| crystal | system | functional | remark | result |
|---|---|---|---|---|
| clean Si0.5Ge0.5(100)-p(2×2) with buckled dimers | Cl atom (in Cl3Ti; bonded to Ti) of reacted TiCl4 (split into Cl3Ti (on Ge and Si) and Cl (on Si)), surface coverage 0.82 nm⁻² | r2SCAN ΔSCF on r2SCAN+rVV10 geometries | not checked against measurements; one random arrangement of the alloy; other products may be lower | initial-state part of the Cl 2p3/2 shift (relative to Cl bonded to Ti in gaseous TiCl4) -0.50 eV |
| β-Si3N4(0001) surface with 6.0 NH2 and 6.0 NH groups per nm² | Cl atom (bonded to Nb; accepting 2 H bonds from N; one of 5 alike) of intact adsorbed NbCl5, surface coverage 0.67 nm⁻² | r2SCAN ΔSCF on r2SCAN+rVV10 geometries | not checked against measurements | initial-state part of the Cl 2p3/2 shift (relative to Cl bonded to Nb in gaseous NbCl5, a mean over 5 such atoms) -1.65 eV |
| clean Si(100)-p(2×2) with buckled dimers | Cl atom (in Cl3W; bonded to W) of reacted WCl5 (split into Cl3W (on Si) and 2 × Cl (on Si)), surface coverage 0.85 nm⁻² | r2SCAN ΔSCF on r2SCAN+rVV10 geometries | not checked against measurements; other products may be lower | initial-state part of the Cl 2p3/2 shift (relative to Cl bonded to H in gaseous HCl) 0.19 eV |